{"formula": "Al3Pd5", "sg": "#55", "case": "Au replacing Pd (next to 5 Al and 7 Pd), on 1 of 20 sublattice sites", "xc": "vdW-DF-cx", "density of states within about 0.4 eV of the Fermi level [states/eV per atom]": 0.344}
{"formula": "YAg5Al7", "sg": "C2", "case": "Ge substituting for Al (next to 6 Ag, 7 Al and 1 Y), 1 in 14", "xc": "PET-OMAD-S (machine-learned potential)", "substitution energy [eV]": 0.20}
{"formula": "TaIr4Al5", "sg": "P4/mmm", "case": "(110) surface, 8.3 Å film", "xc": "HSE06", "remark": "doubtful: it includes the strain energy of another functional's geometry", "surface energy [J/m²]": 2.28}
{"formula": "AlPdTi", "sg": "#194", "case": "neutral Ti-on-Pd antisite defect, 36-atom supercell", "xc": "HSE06", "density of states within about 0.4 eV of the Fermi level [states/eV per atom]": 0.473}
{"formula": "Au4NiY5(101) surface", "sg": "#123", "case": "t_film = 13.8 Å", "xc": "r2SCAN", "density of states within about 0.2 eV of the Fermi level [states/eV per atom]": 0.659}
{"formula": "V3TaN3", "sg": "#12", "xc": "PBEsol", "volume [Å³ per atom]": 9.9}
{"formula": "V2RhPt5", "sg": "Pbam", "case": "Au substituting for Pt (site 1 of 3), 1 in 20", "xc": "r2SCAN", "remark": "doubtful", "density of states within about 0.4 eV of the Fermi level [states/eV per atom]": 0.899, "spin polarisation near the Fermi level [%]": 57.51, "net spin moment of the cell [μB]": 8.26, "largest spin moment on one atom [μB]": 1.680}
{"formula": "Sn4Rh3", "case": "film with its surfaces parallel to the (100) planes, ca. 12 Å thick, outermost rhodium exchanged for copper", "xc": "rVV10", "work function [eV]": 4.53}
{"formula": "YSI", "case": "Cl replacing S in a sheet, on 1 of 12 sublattice sites", "xc": "r2SCAN", "remark": "doubtful", "work function [eV]": 3.82}
{"formula": "Al6C3N2", "sg": "R-3m", "case": "Se substituting for N, 1 in 8", "xc": "TASK", "remark": "doubtful", "net spin moment of the cell [μB]": 0.125, "largest spin moment on one atom [μB]": 0.006}
{"formula": "FeMoV2", "sg": "#123", "xc": "r²SCAN+rVV10", "density of states within about 0.4 eV of the Fermi level [states/eV per atom]": 0.701}
{"formula": "In3Ga2Te5", "sg": "I4/mmm", "case": "(110) surface, 9.1 Å film", "xc": "HSE06", "computed band gap [eV]": 0.00}
{"formula": "Ga6Ni2RuCo3", "sg": "#107", "xc": "TM", "remark": "doubtful: it includes the strain energy of another functional's geometry", "energy of mixing from Co2NiGa3 and Ru2NiGa3 in the P4/mmm structure [meV/atom]": -3.006}
{"formula": "AuPd6Ba2B", "sg": "#166", "case": "Co replacing Pd, on 1 of 24 sublattice sites", "xc": "r²SCAN+rVV10", "density of states within about 0.4 eV of the Fermi level [states/eV per atom]": 0.280, "spin polarisation near the Fermi level [%]": -5.67, "net spin moment of the cell [μB]": 1.785, "largest spin moment on one atom [μB]": 1.830}
{"formula": "AlPt3Mg2", "sg": "#65", "xc": "PBEsol", "elastic Debye temperature [K]": 340.5}
{"formula": "Pt3Ni3CoFe", "sg": "#12", "xc": "HSE06", "density of states within about 0.4 eV of the Fermi level [states/eV per atom]": 0.254, "spin polarisation near the Fermi level [%]": -22.91, "shear modulus (Hill average) [GPa]": 63.17, "Young's modulus (Hill average) [GPa]": 169.9, "largest spin moment on one atom [μB]": 3.588, "Poisson's ratio (Hill average)": 0.345}
{"formula": "Cd4ZnSe4Te", "sg": "C2", "xc": "r2SCAN", "mean electron mass [electron masses]": 0.09}
{"formula": "Au2BaGeTe4(010) surface", "sg": "#23", "case": "t_film = 11.9 Å", "xc": "HSE06", "mean distance to the nearest neighbour [Å]": 2.725, "distance between the film's outermost nuclei [Å]": 11.74, "shortest distance between two atoms [Å]": 2.598}
{"formula": "La6GeTe5(010) surface", "sg": "#12", "case": "t_film = 20.2 Å", "xc": "r²SCAN+rVV10", "work function [eV]": 2.82}
{"formula": "ordered Cd0.75Zn0.25S0.75Te0.25", "sg": "#160", "xc": "WC", "computed widest gap near the Fermi level [eV]": 0.625, "computed gap between filled and empty levels [eV]": 0.625}
{"formula": "AlZnPS(11-20) surface", "sg": "#160", "case": "t_film = 5.7 Å", "xc": "HISS", "computed band gap [eV]": 2.23}
{"formula": "Sc2SiTe", "sg": "R-3m", "case": "(10-10) surface, 6.8 Å film", "xc": "PET-MAD-S 1.6 (machine-learned potential)", "surface energy [J/m²]": 1.01}
{"formula": "MoNiB2", "sg": "Pnma", "case": "(001) surface, 8.9 Å film", "xc": "HSE06", "work function [eV]": 4.60}
{"formula": "Hf2Ni2GaBi", "sg": "I-42d", "case": "(100) surface, 8.5 Å film", "xc": "r²SCAN+rVV10", "surface energy [J/m²]": 2.08}